Calculated properties

GaAlN2 (Pmn21) / DD-r2SCANH with spin-orbit coupling / calculated band gap: 4.78 eV